transition-state theory on r2SCAN+rVV10 run on clean tungsten (110) surface, reaction [C4H9S]* + Al(iBu)3 → iBu* + [C4H9S]Al(iBu)2 (Al(iBu)3 = triisobutylaluminium) at a full inhibitor layer of butanethiol (bound by BuSH → C4H9S* + ½ H2; 6.1 per nm²), 1.48 nm² cell, gas at 10 Pa (remark: not checked against measurements; an inhibitor lifts off the surface, over an unknown barrier; from a constrained structure, not a true saddle; with estimated vibrations) finished: log₁₀ of the Arrhenius prefactor for the surface reaction starting from the adsorbed state, in s⁻¹, at 250 °C = 11.8, log10(k/s⁻¹) from the adsorbed state at 250 °C = -43.8
transition-state theory on r2SCAN+rVV10 run on a-Al2O3 with an OH site density of 7.2 sites/nm², reaction O-H* + MoCl5 → O-MoCl4* + HCl at a full inhibitor layer of FC6H4NH2 (bound by FC6H4NH2 + OH* → C6H5NF* + H2O; 3.6 per nm²), less one molecule per cell,, 1.11 nm² cell, gas at 10 Pa (remark: not checked against measurements; one patch of a glass that a learned potential made; other bonds change too; the slab has a lower form; with estimated vibrations) finished: log10 of the net rate per site in s⁻¹ at 250 °C, ignoring competing reactions = 2.7, log10 of the net rate per site in s⁻¹ at 400 °C, ignoring competing reactions = 2.0, log10 of the net rate per site in s⁻¹ at 550 °C, ignoring competing reactions = 1.5
transition-state theory on optB88-vdW//r2SCAN+rVV10 run on half-monolayer Cl adsorbed in the fourfold hollows of Cu(100) (c(2×2) overlayer), HfCl4 adsorbed, 1.01 nm² cell, gas at 10 Pa (remark: not checked against measurements) finished: log10(equilibrium coverage) of the molecularly adsorbed species at 250 °C, as a fraction of sites and with reactions neglected = -7.9
HSE06-D3(BJ)//r2SCAN+rVV10 run on amorphous TiO2 with an OH density of 4.1 nm⁻² and an adsorbed O-Ru(cymene)(chd·H)* left by O-H* + Ru(cymene)(chd), reaction Ru(cymene)(chd·H)* + H2 → RuH(cymene)* + chd·H2, 1.46 nm² cell (remark: not checked against measurements; one patch of a glass that a learned potential made) finished: reaction energy with the products still adsorbed, referenced to the separated reactants = 0.17 eV, reaction energy from the separated reactants to the separated products = 1.15 eV, reaction energy from the separated reactants to the separated products, with the surface annealed = 1.03 eV, product desorption energy = 0.98 eV
r2SCAN+rVV10 run on clean TiN(100) surface, reaction [C12H28NSi]* + Ru(EtCp)2 → EtCp* + [C12H28NSi]Ru(EtCp)* (Ru(EtCp)2 = bis(ethylcyclopentadienyl)ruthenium) at a full inhibitor layer of (dimethylamino)dimethyl(octyl)silane (bound by SiMe2(nOct)(NMe2) → SiC12H28N* + ½ H2; 1.1 per nm²), 1.78 nm² cell (remark: not checked against measurements; from a constrained structure, not a true saddle; its electronic state is in doubt) finished: energy barrier with respect to the adsorbed state = 5.50 eV
optB88-vdW//r2SCAN+rVV10 run on amorphous InGaZnO4 with 6.9 OH per nm², bis(ethylcyclopentadienyl)ruthenium adsorbed on a full inhibitor layer of aniline (bound by aniline + OH* → C6H6N* + H2O; 4.3 per nm²), 1.16 nm² cell (remark: not checked against measurements; one patch of a glass that a learned potential made; the slab has a lower form) finished: non-dissociative adsorption energy (negative if bound) = -1.02 eV
transition-state theory on rev-vdW-DF2//r2SCAN+rVV10 run on m-HfO2(-111) with surface hydroxyls present as bridging OH (2.3 nm⁻²) and terminal OH (2.3 nm⁻²), reaction O-H* + MoF6 → O-MoF5* + HF (with that O pulled off the surface), 1.31 nm² cell, gas at 10 Pa (remark: this method missed its lab check on sticking probabilities; a lower path may exist; includes a rearrangement of the surface; the adsorbed and transition states count from slightly different forms of the surface; the adsorbed molecule has a nearly broken bond; with estimated vibrations) finished: kB T² d ln k/dT for the reaction from the adsorbed state at 250 °C = 0.56 eV, log10(k/s⁻¹) from the adsorbed state at 250 °C = 7.8
HSE06-D3(BJ)//r2SCAN+rVV10 run on hydroxylated wurtzite ZnO(0001), with 5.6 bridging OH per nm², bis(cyclopentadienyl)ruthenium adsorbed, 1.08 nm² cell (remark: not checked against measurements; the polar slab has an unscreened field) finished: non-dissociative adsorption energy (negative if bound) = -0.83 eV